Compound & System & Theory & Result \\
\hline
α-gallium nitride & Li_Ga-Mn_Ga & HSE06 & association energy (Fermi energy at the valence band edge, > 0 is attractive) 0.76 eV; association energy (Fermi energy at mid-gap, > 0 is attractive) 0.61 eV; association energy (Fermi energy at the conduction band edge, > 0 is attractive) -0.95 eV; association energy (neutral pair from neutral constituents, > 0 is attractive) 1.69 eV \\
low quartz (silica) & B_Si-C_Si & PBE0 & association energy (B_Si^{×} + C_Si^{×} ⇌ (B_Si-C_Si)^{×}, > 0 is attractive) 1.00 eV; association energy (B_Si′ + C_Si^{×} ⇌ (B_Si-C_Si)′, > 0 is attractive) -0.16 eV \\